Calculated properties

Task: estimate the DFT (r2SCAN) result for an H atom (neighbours Zn at 1.75 Å (which has 3 O), Zn at 1.77 Å (3 O); nearest O at 2.56 and 2.71 Å) at an O vacancy with one H 2.1 Å away (charge 0; as H on metal; the missing O was bonded to 2 In and 1 Zn; the metals nearest to the vacant site are In at 2.1 Å, In at 2.1 Å, Zn at 2.4 Å, Zn at 3.6 Å and Zn at 3.6 Å) in amorphous InGaZnO4 of low density (5.53 g/cm³) (remark: a learned potential made the glass; the structure isn't a minimum in HSE06; it may ionize in a larger cell; this form is never the stable one in HSE06).
Answer: s-orbital spin population in the atom's PAW sphere 0.018 electrons